Calculated properties

orthorhombic Sb$_{2}$Se$_{3}$ in #62, substitutional Ir impurity at the Sb site, on the 4c site with 6 Se neighbours at a mean 2.95 Å
functional: hybrid DFT (HSE06)
remark: this charge state isn't settled
d$_{NN}$(Ir–Se) at q = 0: 2.44 Å
off-centre displacement of the Ir atom at charge 0: 0.17 Å
d$_{NN}$(Ir–Se) at q = -2: 2.44 Å
off-centre displacement of the Ir atom at charge -2: 1.49 Å
d$_{NN}$(Ir–Se) at q = -4: 2.45 Å
off-centre displacement of the Ir atom at charge -4: 0.19 Å